LaAlSi₃ in No. 107, non-spin-polarized | DFT (r2SCAN) | calculated band gap: 0.00 eV
Cu₂P₂Cl in No. 14 | r2SCAN+rVV10 | calculated band gap: 0.95 eV